Computed values

Ti2Rh3Cu(1 0 3) surface in P4/mmm, No. 123
functional: r2SCAN
surface energy: 2.16 J m⁻²

Mg2PdAg(0 0 1) surface in P4/mmm, No. 123, slab: large
functional: BEEF-vdW, on RPBE's structures
adsorption energy ΔE_H calculated with the BEEF-vdW functional: 0.01 eV
E_ads of CO (BEEF-vdW): -0.47 eV
BEEF-vdW adsorption energy difference E_ads(H) − E_ads(CO): 0.48 eV

B2 ScPt
functional: RPA on RPBE's orbitals, for r2SCAN+rVV10's lowest face
RPA surface energy: 1.51 J m⁻²

tetragonal AgGaS2
functional: HSE06
calculated smallest valence-to-conduction band separation at the same k-point: 2.23 eV
calculated band gap including spin-orbit coupling: 2.22 eV
theoretical density: 4.61 g/cm³
formation energy ΔEcp relative to the most competing phases: -91 meV/atom
expt.: band gap = 2.76 eV (chalcopyrite), band gap = 2.68 eV (chalcopyrite), density = 4.58 g/cm³